DFT results

Task: estimate the rev-vdW-DF2 result for the band of the Si-O stretch of OH bonded to Si (mixed with the bend of OH bonded to Si; motion of the slab's own bonds; 5 modes per cell) at the reacting site before the step O-SiMe3* + MoO2Cl2 → O-MoO2Cl* + SiMe3Cl (earlier: SiMe3(NMe2) binds at O-H and loses NMe2 as HNMe2) on alpha-cristobalite SiO2 (101) surface carrying 4.9 × 10¹⁴ single silanols/cm² (supercell cross-section 1.6 nm²) (remark: such values missed their lab check in r2SCAN+rVV10).
Answer: intensity-weighted average harmonic wavenumber 895 cm⁻¹